PBEsol+DMFT run on VIrAl2 (space group P4/mmm) finished: largest long-lived d-shell local moment in the paramagnetic state = 0.713 μB, largest instantaneous d-shell magnetic moment = 1.971 μB, quasiparticle mass renormalization = 1.533
HISS run on CuC2N3 (space group Cmcm), biaxially strained by +1% in the (010) plane finished: calculated minimum vertical band gap = 4.686 eV
PBEsol+SOC run on MnNi2CuN (space group P4/mmm) (remark: not the ground state) finished: average DOS within approximately ±0.2 eV of the Fermi level = 0.736 states/eV per atom, maximum local spin moment = 3.140 μB, maximum magnitude of the site-projected orbital moment = 0.025 μB
r2SCAN meta-GGA run on TiZn2Ge (space group P4/mmm) finished: electron-phonon resistivity at 300 K = 9.9 μΩ cm